Calculated properties

PET-OMat-S (machine-learned potential) run on MgHfBi in P4/nmm finished: bulk modulus = 60 GPa
PET-OMat-S (machine-learned potential) run on Co5CuGa4 in P4/mmm finished: bulk modulus = 172 GPa